Simulation summary

[DFT-r2SCAN] LaNiAsN (P4/nmm): r2SCAN square-wire resistivity ρ (w = 8 nm, T = 300 K) = 56.3 μΩ-cm